Simulation summary

Q: What does the study of doping limits (r2SCAN, against HSE06's band edges) give for ordered Ge0.5Si0.5 (P21, no. 4)?
A: The n-type doping limit below the conduction-band bottom is -0.72 eV and the p-type doping limit above the valence-band top is -1.54 eV.